With rev-vdW-DF2, we obtain for the PH adsorbate on Rh(111) a shortest bond from adsorbate P to surface Rh of 2.23 Å and a P-H bond length within the adsorbate of 1.43 Å.